Simulation summary

Calculations on the reaction Hf(NMe2)4 → HfC8H24N4(H2)* (in which the surface's O-H bond parts, with what it took from the surface in brackets; Hf(NMe2)4 = tetrakis(dimethylamido)hafnium) on amorphous WO3 with 4.1 OH/nm² (model of the native oxide on W) (1.46 nm² periodic slab, gas held at 10 Pa) with transition-state theory on optB88-vdW//r2SCAN+rVV10 (remark: r2SCAN+rVV10 missed its lab check on sticking probabilities; no saddle was found; one patch of a glass that a learned potential made; the product can fall back, so it assumes a further step that takes 1 s) yield a log₁₀ of the net reaction rate per surface site (s⁻¹) at 150 °C, side reactions ignored of 4.1, a log₁₀ of the net reaction rate per surface site (s⁻¹) at 250 °C, side reactions ignored of 4.1, a log₁₀ of the net reaction rate per surface site (s⁻¹) at 350 °C, side reactions ignored of 4.0 and a log₁₀ of the net reaction rate per surface site (s⁻¹) at 450 °C, side reactions ignored of 3.7.
With transition-state theory on rev-vdW-DF2//r2SCAN+rVV10, we obtain for the reaction O-H* + Hf(NEtMe)4 → O-Hf(NEtMe)3* + HNEtMe (with further changes of bonds; Hf(NEtMe)4 = tetrakis(ethylmethylamido)hafnium) on amorphous SiO2 with 4.1 OH per nm² (1.45 nm² cell, gas at 10 Pa) (remark: this method missed its lab check on sticking probabilities; an upper limit; no saddle was found; one patch of a glass that a learned potential made; other bonds change too; the slab has a lower form) a log₁₀ of the net reaction rate per surface site (s⁻¹) at 150 °C, side reactions ignored of 4.1, a log₁₀ of the net reaction rate per surface site (s⁻¹) at 250 °C, side reactions ignored of 4.1, a log₁₀ of the net reaction rate per surface site (s⁻¹) at 350 °C, side reactions ignored of 4.0 and a log₁₀ of the net reaction rate per surface site (s⁻¹) at 450 °C, side reactions ignored of 4.0.